Computed values

CuInSn (space group R-3m, no. 166) by PET-OMat-S (machine-learned potential) -> Hill shear modulus 21.16 GPa, Young's modulus (Voigt–Reuss–Hill average) 56.35 GPa, energy relative to the F-43m phase 2.04 meV per atom, Hill-averaged Poisson ratio 0.331, longitudinal acoustic velocity (polycrystalline average) 3.367 km s⁻¹, polycrystalline transverse sound velocity 1.691 km s⁻¹